DFT results

trigonal AlInP₂ (P3m1) by PBEsol -> calculated density 4.003 g cm⁻³, ⟨dNN⟩ 2.433 angstrom, length of lattice vector a 3.889 angstrom, c lattice constant 19.36 angstrom, average distance from the P site to the atoms in its nearest-neighbour shell 2.517 angstrom
trigonal CaCdZnTe₃ (P3m1) by GLLB-SC -> calculated bandgap energy 1.52 eV